Formula	Symmetry	Theory	Remark	Formation energy [eV atom⁻¹]	measured
Ni8CoGdSi2	I41/amd, No. 141	PBE+U	-	-0.44	-
SnGeO$_4$	P2$_1$/c, #14	MACE-MPA-0 (machine-learned potential)	-	-1.77	-
PdNiTe$_4$	P2/m, #10	MS2	doubtful: it includes the strain energy of another functional's geometry	-0.34	-
Lu2ScIn9	P-3m1	PBE	-	-0.32	-
K$_3$LaBr$_6$	Fm$\bar{3}$m, #225	PBEsol	-	-1.88	-
ScSr$_2$VO$_6$	P4/mmm, #123	PBEsol	-	-3.13	-
MgZr$_2$O$_5$	Cmcm, #63	PBEsol	-	-3.33	-
Sn$_4$Ge$_3$Si$_3$	Imm2, #44	PBEsol	-	0.11	-
LiNbO3-type TiFeO$_3$	-	PBEsol	-	-2.27	TiFeO3 (ilmenite, R-3): formation enthalpy = -1233.3 kJ/mol (298 K)
NaMgLaMoO$_6$	F$\bar{4}$3m, #216	vdW-DF-cx	-	-2.79	-
Mg$_3$SSe$_2$	P3m1, #156	PET-MAD-S 1.6+D3(BJ) (machine-learned potential)	-	-1.55	-
In$_2$AlAsSb$_2$	P3m1, #156	MACE-MPA-0 (machine-learned potential)	-	-0.13	-
KOs$_2$S$_6$	Fd$\bar{3}$m, #227	PW91	doubtful: it includes the strain energy of another functional's geometry	-0.10	-
Zr$_4$S$_5$Se$_3$	P3m1, #156	PET-OMat-S+D3(BJ) (machine-learned potential)	-	-1.55	-
Er$_3$Ni$_4$Sn$_4$	I$\bar{4}$3m, #217	PBE	-	-0.42	-
TiRuAgAl	F$\bar{4}$3m, #216	r2SCAN+rVV10	doubtful: it includes the strain energy of another functional's geometry	-0.36	-